Simulation summary

Crystal  Symmetry  Case  Theory  Substitution energy [eV]
AgInSn  F-43m  Cd substituting for In, 1 in 8  MS-PBEl  0.1
orthorhombic-II HfO2  -  Si substituting for Hf, on 1 of 16 sublattice sites  DFT-PBEsol  3.8